According to DFT (LDA), a sheet of TiSe2 (space group P63/mmc) (1 layer) (remark: doubtful) has a work function of 5.56 eV.
At the DFT (LDA) level, the (1 0 0) surface of CoIr₃ (space group I4/mmm, #139) (7.5 Å thick film) shows a work function of 5.38 eV.
According to DFT-PBEsol, the (010) surface of Ag2In5Sn (space group Cm) (4.8 Å film) has a work function of 4.11 eV.
At the HSEsol level, a two-dimensional crystal of ReWS₄ (space group Pmmn, #59) (N = 3 layers) shows a work function of 4.37 eV.